DFT results

Within hybrid DFT (HSE06), AcMnTeO6 (space group P-31m) (remark: not the ground state) is found to have a theoretical band gap of 0.0 eV.

Within hybrid DFT (HSE06), an isolated sheet of MoS6Ti2 (in the W2MoS6 lattice) is found to have a theoretical band gap of 0.0 eV.

Mg2STe (space group Pmc21) was studied in PBEsol+SOC, where its theoretical band gap equals 2.0 eV.

Within evGW@r2SCAN, Hf2S8SnZr (space group P1, #1) (at 1 GPa) is found to have a theoretical band gap of 1.6 eV.

Within PBEsol+DMFT, PdO2F5 (space group P1) (+1.2% uniaxial strain along [001]) is found to have a theoretical band gap of 0.0 eV.

Within HISS+SOC, N4Rb2TiW (space group I-4, #82) ((001) plane strained biaxially by -1%) is found to have a theoretical band gap of 3.2 eV.

Within hybrid DFT (HSE06), Ba2BiPZn (space group Cmc2_1, #36) (in the Ba2ZnAsBi lattice) is found to have a theoretical band gap of 0.0 eV.

InKP2S7 (space group C2, #5) (at 1 GPa) was studied in hybrid DFT (HSE06), where its theoretical band gap equals 3.2 eV.

Within DFT (r2SCAN), Sc4SnTe3 (space group Pm-3m, #221) is found to have a theoretical band gap of 0.0 eV.

Within HSE06+D3(BJ), SbNO2F6 (space group Cmmm) is found to have a theoretical band gap of 5.9 eV.

Cd5OSe4 (space group I-4m2) (on the lattice of Cd5OS4) was studied in DFT (r2SCAN), where its theoretical band gap equals 0.9 eV.

CdNiPt4 (space group P4/mmm, #123) was studied in AM05+SOC, where its theoretical band gap equals 0.0 eV.

Within hybrid DFT (HSE06), Ag2CuNTe4 (space group P-42c, #112) is found to have a theoretical band gap of 0.0 eV.

GePd2SiTi2 (space group Pmc2_1, #26) was studied in AM05, where its theoretical band gap equals 0.0 eV.

GeRu3Si2Zr3 (space group P-62c, #190) was studied in HSE03, where its theoretical band gap equals 0.0 eV.

Mg3Cu2Zn2P4 (space group P-3m1) (-2.4% uniaxial strain along [11-20]) was studied in DFT (r2SCAN), where its theoretical band gap equals 0.0 eV.

PbSnCdSe3 (space group I4mm) (on the lattice of PbSnZnSe3) was studied in DFT (PBEsol), where its theoretical band gap equals 0.0 eV.

Within HSEsol, Al8Gd2Ge4HgPt (space group C2/m, #12) is found to have a theoretical band gap of 0.0 eV.

Within r2SCAN+rVV10, CoCuTi2 (space group P4/mmm, #123) (in the Ti2CoAu lattice) (remark: doubtful) is found to have a theoretical band gap of 0.0 eV.

Within HLE17, C5FeO5 (space group C2/c, #15) (at 1.5 GPa) is found to have a theoretical band gap of 3.5 eV.

Within mBEEF, GaHf2Ni4Zn (space group P-3m1, #164) (+1.6% axial strain along [1-100] at fixed cross-section) is found to have a theoretical band gap of 0.0 eV.

Within GW (G₀W₀@HSE06), GaSiO3 (space group P-31m) (+0.75% shear strain between [1-100] and [0001]) is found to have a theoretical band gap of 6.9 eV.

MgHg2S3 (space group Cc) (+1.2% uniaxial strain along [010]) was studied in DFT (r2SCAN), where its theoretical band gap equals 1.0 eV.

Be4CdSSe4 (space group R3m, #160) was studied in DD-r2SCANH, where its theoretical band gap equals 2.6 eV.